DFT results

1. Zr3CoIr2ZnAl2 [Amm2]: r2SCAN resistivity times mean free path along worst axis 35.0 ×10⁻¹⁶ Ω m²
2. SrAl<sub>2</sub>SiO<sub>3</sub>N<sub>2</sub> [No. 19]: r2SCAN mean Bader basin volume (Sr) 17.7 Å³, mean Bader basin volume (Al) 3.6 Å³, mean Bader basin volume (Si) 3.1 Å³, mean Bader basin volume (O) 16.4 Å³, mean Bader basin volume (N) 17.8 Å³
3. RhZn<sub>4</sub> [No. 87]: r2SCAN elastic constant (C11) 185 GPa, elastic constant (C12) 93.6 GPa, elastic constant (C13) 120 GPa, elastic constant (C33) 162 GPa, elastic constant (C44) 83.4 GPa, elastic constant (C66) 32.6 GPa
4. ordered Mg<sub>0.5</sub>Cd<sub>0.5</sub>Se [No. 8]: r2SCAN+rVV10 elastic constant (C11) 82.2 GPa, elastic constant (C12) 34.8 GPa, elastic constant (C13) 39.5 GPa, elastic constant (C22) 78.7 GPa, elastic constant (C23) 43.9 GPa, elastic constant (C33) 72.0 GPa
5. ZnIn<sub>2</sub>F<sub>4</sub> [No. 139]: r2SCAN shifted to the HSE06 gap refractive index at 589 nm (across c) 2.14, refractive index at 589 nm (along c) 2.11
6. Ni4CuGa3 [P4/mmm]: r2SCAN mean Bader basin volume (Ni) 11.8 Å³, mean Bader basin volume (Cu) 11.2 Å³, mean Bader basin volume (Ga) 11.6 Å³
7. Ta3Sb2S6 [P63/mcm]: r2SCAN interband ε2 (0.5 eV) 4.8, interband ε2 (0.75 eV) 6.2, interband ε2 (1 eV) 6.8, interband ε2 (1.25 eV) 10, interband ε2 (1.5 eV) 9.9, interband ε2 (2 eV) 12
8. LuGa<sub>2</sub> [No. 74]: r2SCAN bulk modulus 86 GPa
9. TaTe<sub>4</sub>I [No. 2]: HSE06 computed band gap 0.7 eV
10. double perovskite Sr<sub>2</sub>CrOsO<sub>6</sub> [No. 148]: HSE06 computed band gap 2.2 eV
11. La3Al11 [Immm]: r2SCAN permittivity at 633 nm (ε1) -7.3, permittivity at 633 nm (ε2) 27
12. HoRu2SiC [Cmcm]: r2SCAN unscreened plasma energy of free electrons 3.48 eV, least unscreened plasma energy over polarisations 2.94 eV, lowest plasmon 19.09 eV, sunlight absorbed by an opaque piece 47 %, daylight through a 10 nm film 25 %, width of hyperbolic range 0.00 eV
13. HfMnGe [I4/mmm]: r2SCAN resistivity times mean free path along worst axis 30.1 ×10⁻¹⁶ Ω m²
14. CrRh<sub>2</sub>O<sub>6</sub> [No. 136]: r2SCAN energy of formation -1.4 eV/atom
15. KCoPO<sub>4</sub>·H<sub>2</sub>O [No. 7]: r2SCAN+U elastic constant (C46) 2.3 GPa
16. Co3Mn(PO4)4 [Pm]: r2SCAN+U net moment 0.0 μB/atom